Calculations on Li_i^{0} in Sn3Br2I4 (#164) (cell size N_atoms = 36) with rVV10 (remark: doubtful) yield a total magnetic moment per cell of 0.366 Bohr magnetons and a largest local spin magnetic moment μ_spin of 0.059 Bohr magnetons.

Calculations on TiRuRhZn (#99) with SOGGA yield a mean density of states in a window of roughly ±0.4 eV centred on EF of 0.573 states/eV per atom.

With r²SCAN, we obtain for V_Zn^{0} (4-fold site) in Ba2Pd4Zn3Ga (#115) (30-atom host supercell, chemical potentials taken from the elemental phases) an E_form of 1.0 eV.

Calculations on He_i^{0} in Hf4SiN3 (#194) (64-atom host supercell, chemical potentials taken from the elemental phases) with r²SCAN yield an E_form of 3.0 eV.

Calculations on Bi_Ge in Sc4Ge2O (#139) (substituted fraction x = 1/10) with r²SCAN+SOC (remark: doubtful: it includes the strain energy of another functional's geometry) yield a substitutional energy of 0.6 eV.

Calculations on In_Ge (site 2 of 7) in Y4Ge7 (#4) (substituted fraction x = 1/28) with HSE yield a calculated energy gap between occupied and unoccupied states of 0.000 eV.

Calculations on Ag2Cu3 (I4/mmm) with EAM (force field) yield a mean atomic volume of 14 Å3/atom.

With SevenNet-0 (machine-learned potential), we obtain for V3Ru2Fe2 (#166) a lowest optical phonon frequency at Γ (imaginary shown as negative) of 102.0 1/cm.